Task: estimate the PET-MAD-S 1.6+D3(BJ) (machine-learned potential) result for BaLaS2F (space group P4/nmm).
Answer: bulk modulus B_0 53 GPa

Task: estimate the DSH result for BaSrBi4O12 (space group C2/m) (-0.8% biaxial strain in the (001) plane).
Answer: computed band gap 3.8 eV

Task: estimate the r2SCAN result for cubic ZrPt3.
Answer: bulk modulus B_0 243 GPa

Q: What does EAM (force field) give for MoCu3 (space group P63/mmc)?
A: The volume is 13 A^3/atom.

Task: estimate the PBEsol result for FePtGa2 (space group P4/mmm).
Answer: DOS within ~0.2 eV of E_F 0.434 states/eV per atom, avg. Fermi velocity v_F 3.996 10⁵ m/s, near-E_F spin polarization -8.69 % and maximum spin magnetic moment on a single atom 0.558 μ_B

Task: estimate the r2SCAN result for AuNi4In (space group P-6m2).
Answer: DOS within ~0.2 eV of E_F 0.907 states/eV per atom

Q: What does PBEsol give for NbW5Mo (space group Fmm2)?
A: The DOS within ~0.2 eV of E_F is 0.426 states/eV per atom, the Voigt–Reuss–Hill shear modulus is 136.4 GPa, the polycrystalline Young's modulus (Hill) is 354.6 GPa, the Poisson's ratio (Hill) is 0.300, the longitudinal sound velocity v_l (polycrystalline) is 5.364 km/s and the shear sound speed (polycrystalline) is 2.868 km/s.

Task: estimate the SevenNet-0 (machine-learned potential) result for Ti4IrCo (space group P4/mmm) (remark: without LO-TO splitting).
Answer: maximum zone-center phonon frequency (no LO-TO splitting) 247 cm-1